## FeCo (110)/c-BN (110)
r2SCAN+rVV10 results
shortest interfacial contact distance: 2.03 Å
interface dipole Δ: -0.214 eV